Calculations on LiCa2Si3 in Pnnm, No. 58 (r2SCAN-relaxed structure, c < a < b) with r2SCAN + Boltzmann transport with a constant mean free path (remark: this method missed its lab check; so anisotropic that a polycrystal's value can lie far from the mean; numerically unsure, as it hardly conducts in one direction) yield an ordinary low-field Hall coefficient RH for B ∥ a at 295 K (negative for electrons) of 0.931 ×10⁻¹⁰ m³/C, an ordinary Hall coefficient for B ∥ b and ωcτ ≪ 1 at 295 K (RH < 0 for electrons) of 13.1 ×10⁻¹⁰ m³/C, a weak-field ordinary Hall constant at 295 K for a c-axis field (positive if hole-like) of 17.0 ×10⁻¹⁰ m³/C and an orientation-averaged normal Hall coefficient at 295 K (low field, negative for n-type conduction) of 10.3 ×10⁻¹⁰ m³/C.
Calculations on CaBe2Ge2-type LaIr2Si2 (cell and coordinates from the r²SCAN meta-GGA) with PBEsol + Boltzmann transport with a constant relaxation time (remark: the same calculation in r2SCAN missed its lab check on Hall coefficients for a constant mean free path; so anisotropic that a polycrystal's value can lie far from the mean) yield an ordinary low-field Hall coefficient RH for B ∥ a at 295 K (negative for electrons) of 5.55 ×10⁻¹⁰ m³/C, a weak-field ordinary Hall constant at 295 K for a c-axis field (positive if hole-like) of 0.139 ×10⁻¹⁰ m³/C and an orientation-averaged normal Hall coefficient at 295 K (low field, negative for n-type conduction) of 3.75 ×10⁻¹⁰ m³/C.